Computed values

According to ωB97X-D3(BJ), gaseous iPr-fmd⁺ (singlet, rearranged, cation of: the neutral radical of the N,N'-diisopropylformamidinato ligand) has a Hirshfeld q_min(N) of -0.13 e and a max. Hirshfeld charge on one N atom of 0.02 e.